Computed values

- am-SiO2 with a surface OH concentration of 4.1 per nm², surface O atom (bonded to Si, and to Si of the adsorbate; 0.4 Å below the adsorbate-free surface's top heavy atom) beside the adsorbed product of the step O-H* + Si(nPr)Cl3 → O-Si(nPr)Cl2* + HCl, 0.69 nm⁻² coverage: PBEsol ΔSCF on r2SCAN+rVV10 geometries (remark: its lab check passed, but had no case like this; one small patch, and a learned potential made the glass; the surface is metastable, as it has a lower form; the product may have lower forms) core-level O 1s binding energy (from the vacuum level of the adsorbate-free surface, calibrated to one measured line) 538.18 eV, core-level O 1s binding-energy shift (relative to the substrate's own line) 0.02 eV
- bare α-Al2O3(0001), surface O atom (bonded to 3 Al, and to Sn of the adsorbate; 0.1 Å below the adsorbate-free surface's top heavy atom; one of 3 alike) beside reacted SnCl4 (split into Cl3Sn (on Al and O) and Cl (on Al)), coverage 0.73 per nm²: r2SCAN ΔSCF on r2SCAN+rVV10 geometries (remark: its lab check passed, but had no case like this; other products may be lower) core-level O 1s binding energy (from the vacuum level of the adsorbate-free surface, calibrated to one measured line) 536.93 eV, core-level O 1s binding-energy shift (relative to the substrate's own line) 1.59 eV, initial-state part of the O 1s shift (relative to the substrate's own line) 1.75 eV, final-state (screening) part of the O 1s shift (relative to the substrate's own line) -0.16 eV
- hydroxyl-covered monoclinic HfO2(-111) with OH densities of 2.3 nm⁻² (terminal) and 2.3 nm⁻² (bridging), surface O atom (bonded to H, O and Hf; donating an H bond to F; 0.1 Å below the adsorbate-free surface's top heavy atom) beside reacted F2 (split into 2 × F (on Hf)), 0.76 nm⁻² coverage: HSE06 ΔSCF on r2SCAN+rVV10 geometries (remark: its lab check passed, but had no case like this; other products may be lower; less sure, as electrons probably drifted into a level that the hole pulls down) core-level O 1s binding energy (from the vacuum level of the adsorbate-free surface, calibrated to one measured line) 539.08 eV, core-level O 1s binding-energy shift (relative to the substrate's own line) 3.89 eV